Simulation summary

Ag2MgGeS4 (I-4) was studied in HSE06, where its frequency of the highest optical mode at Γ calculated with the HSE06 hybrid functional, neglecting LO–TO splitting equals 383 cm⁻¹, its IR intensity of the strongest mode (HSE06) equals 659 km/mol per formula unit, its summed intensity of all IR-active modes per unit volume with the HSE06 hybrid functional equals 12.29 km/mol per Å³ and its HSE06-calculated ratio of the strongest infrared line's strength to the summed strength of all lines equals 30 %.